Q: What does GGA-PBEsol give for a neutral vanadium interstitial in hexagonal CsVI$_3$ (cesium vanadium iodide) in #194 (supercell size: 30 atoms) (remark: not the ground state)?
A: The total spin magnetic moment of the cell is 15 μ_B.

Q: What does DFT-LDA give for a vanadium substitutional on Sb (3-fold site) in stibnite diantimony trisulfide (12.5% V-doped)?
A: The total spin magnetic moment of the cell is 2 μ_B and the largest on-site spin moment is 2.037 μ_B.

Task: estimate the r²SCAN+D3(BJ) result for a neutral H vacancy (site 2 of 2) in monoclinic RbH$_4$VO$_2$F$_4$ in #15 (supercell size: 24 atoms).
Answer: total spin magnetic moment of the cell 3 μ_B and largest on-site spin moment 1.574 μ_B

Q: What does GGA-PBEsol give for P substituting for Se (next to 3 Mg and 1 Zn) in MgCd2ZnSe4 in P3m1 (1 in 16) (remark: doubtful: the moment doesn't fit the electron count, so bands are partly filled on this k-mesh)?
A: The total spin magnetic moment of the cell is 0.679 μ_B and the largest on-site spin moment is 0.165 μ_B.

Q: What does GGA-PBEsol give for a neutral Tl vacancy in LiTl2GaF6 in P-3m1 (30-atom cell)?
A: The total spin magnetic moment of the cell is 1 μ_B and the largest on-site spin moment is 0.301 μ_B.

Q: What does N12 give for a Be substitutional on Si in eulytine (bismuth orthosilicate) (substituted fraction x = 1/6)?
A: The total spin magnetic moment of the cell is 1.989 μ_B and the largest on-site spin moment is 0.164 μ_B.

Task: estimate the r²SCAN result for a neutral Pd interstitial in orthorhombic PdRb$_2$F$_2$Cl$_2$ in #65 (supercell size: 28 atoms) (remark: doubtful: the moment doesn't fit the electron count, so bands are partly filled on this k-mesh).
Answer: total spin magnetic moment of the cell 0.667 μ_B and largest on-site spin moment 0.320 μ_B

Task: estimate the BEEF-vdW result for a vanadium substitutional on Cd in wurtz-stannite CdAg$_2$SiS$_4$ (substituted fraction x = 1/4).
Answer: total spin magnetic moment of the cell 3 μ_B and largest on-site spin moment 2.529 μ_B